Calculated properties

When the C-La pair (C<sub>O</sub>–La<sub>Hf</sub>) in monoclinic hafnium(IV) oxide (at the O site with 4 Hf neighbors (average distance 2.20 Å), spin moment 0 μB in the -1 charge state and 1 μB in the -2 charge state, with the -1 charge state in a metastable structure) is calculated with r²SCAN (remark: a lower electronic state was found; such barriers missed their lab check, and real ones can be far lower), the ΔE<sub>b</sub> for electron capture, q = -1 (classical, from potential energy curves along the configuration coordinate) is 1.13 eV and the E<sub>b</sub> (Marcus), electron capture, q = -1 is 1.18 eV.

When the Ca-vacancy pair (Ca<sub>Ga</sub>–V<sub>Ga</sub>) in β-gallium sesquioxide (at Ga sites with 4 O neighbors (average 1.84 Å) and 6 O neighbors (average 2.00 Å), spin moment 1 μB in the +1 charge state and 2 μB in the 0 charge state) is calculated with r²SCAN (remark: the same atoms are lower as another defect; the spin is unsure; may be a broken-symmetry spin state; the carrier changes its orbital on the way; the host also self-traps holes; from an extrapolated curve; such barriers missed their lab check, and real ones can be far lower), the ΔE<sub>b</sub> for hole capture, q = 0 (classical, from potential energy curves along the configuration coordinate) is 0.10 eV and the hole capture barrier from Marcus theory (initial charge state 0) is 0.10 eV.